First-principles data

At the DFT-PBEsol level, trigonal AlBPSb (P3m1) (+0.8% uniaxial strain along [0001]) shows an average lateral strain of -0.112 %.
According to DFT-PBEsol, CSnTi2 MAX phase (+2% uniaxial strain along [0001]) has an average lateral strain of -0.408 %.
At the DFT-r2SCAN level, WC-type zirconium monotelluride (+2.4% uniaxial strain along [0001]) shows an average lateral strain of -0.953 %.
At the DFT-PBEsol level, KZnAs (P63/mmc) (+1.5% uniaxial strain along [0001]) shows an average lateral strain of -0.092 %.
At the DFT-PBEsol level, sphalerite (zinc monosulfide) (+0.75% uniaxial strain along [111]) (remark: doubtful) shows an average lateral strain of -0.155 %.
At the DFT-PBEsol level, AlB2-type magnesium diboride (P6/mmm) (-1.6% uniaxial strain along [0001]) shows an average lateral strain of 0.088 %.
According to DFT-PBEsol, rutile tin(IV) oxide (-0.5% uniaxial strain along [001]) has an average lateral strain of 0.183 %.
At the r2SCAN+D3(BJ) level, trigonal GeSSe (P3m1) (-0.5% uniaxial strain along [0001]) shows an average lateral strain of 0.038 %.
According to DFT-r2SCAN, hexagonal AuGeLa (P63mc) (+1.6% uniaxial strain along [0001]) has an average lateral strain of -0.425 %.
At the DFT-PBEsol level, rhombohedral Sb (R-3m) (+1% uniaxial strain along [1-100]) shows an average lateral strain of -0.381 %.
According to DFT-PBEsol, 6H-carborundum (P63mc) (+3% uniaxial strain along [0001]) has an average lateral strain of -0.245 %.
According to DFT-PBEsol, rhombohedral MgSe2Zn (R-3m) (-3.6% uniaxial strain along [0001]) has an average lateral strain of 0.873 %.